[harmonic transition-state theory on optB88-vdW//rev-vdW-DF2] reaction Al(CH₃)₃Cl* + RhCl₂* → Al(CH₃)₂Cl* + Rh(CH₃)Cl₂* on the Al/Rh-terminated RhAl(110) surface (remark: the same calculation in rev-vdW-DF2 missed its lab check on barriers; the saddle is only one stage's, and another may be higher; DFT didn't follow the whole path): log10 of the backward rate constant in s⁻¹ (300 °C, per site at unit coverages) = 5.7
[harmonic transition-state theory on RPBE//rev-vdW-DF2] breakdown of CoH(PF₃)₃ already adsorbed on Al/Co-terminated CoAl(110) into CoH(PF₃)₂* and PF₃* (remark: may include the slab's own magnetism; a lower path, on which other bonds change too, may exist; a reactant or product has no intact minimum): log10 of the backward rate constant in s⁻¹ (300 °C, per site at unit coverages) = 2.2
[harmonic transition-state theory on optB88-vdW//rev-vdW-DF2] the reaction Ta(CH3)3Cl2* + AlCl3* → Ta(CH3)3Cl* + AlCl4* on Al-terminated Al3Ta(110) (remark: the same calculation in rev-vdW-DF2 missed its lab check on barriers; the barrier may be too low, as DFT didn't follow the whole path): log10 of the backward rate constant in s⁻¹ (300 °C, per site at unit coverages) = -2.3
[harmonic transition-state theory on rev-vdW-DF2] H₂* → 2 H* on Rh(111) (remark: this method missed its lab check on barriers; it probably has a faster way to split): log10 of the backward rate constant in s⁻¹ (300 °C, per site at unit coverages) = 8.9, log10 of the reaction probability per collision from the gas (300 °C) = 0.0
[harmonic transition-state theory on RPBE//rev-vdW-DF2] scission of chemisorbed RuO₂ into adsorbed RuO and adsorbed O on CsCl-type RuSi(110) with Ru/Si termination (remark: the barrier may be too low, as DFT didn't follow the whole path; the barrier may be far too high, as the path may not begin at the reactant's lowest pose): log10 of the backward rate constant in s⁻¹ (300 °C, per site at unit coverages) = 4.1, log10 of the reaction probability per collision from the gas (300 °C) = 0.0
[harmonic transition-state theory on optB88-vdW//rev-vdW-DF2] TiI₄* + AlCl₃* -> AlCl₃I* + TiI₃* on γ-TiAl(110) with Al termination (remark: the same calculation in rev-vdW-DF2 missed its lab check on barriers; DFT didn't follow the whole path): log10 of the backward rate constant in s⁻¹ (300 °C, per site at unit coverages) = 4.2
[harmonic transition-state theory on RPBE//rev-vdW-DF2] SiH₃CH₃(a) → CH₃(a) + SiH₃(a) on the Si-terminated (111) surface of TiSi₂ with the C54 structure: log10 of the backward rate constant in s⁻¹ (300 °C, per site at unit coverages) = 6.4, log10 of the reaction probability per collision from the gas (300 °C) = -13.3
[harmonic transition-state theory on r2SCAN+rVV10//rev-vdW-DF2] surface reaction SiH₃OC(CH₃)(CHC(CH₃)(O))_ads → acac_ads + SiH₃_ads on Mo(110), acac: acetylacetonate (remark: the same calculation in rev-vdW-DF2 missed its lab check on barriers; it probably has a faster way to split): log10 of the backward rate constant in s⁻¹ (300 °C, per site at unit coverages) = 4.1, log10 of the reaction probability per collision from the gas (300 °C) = 0.0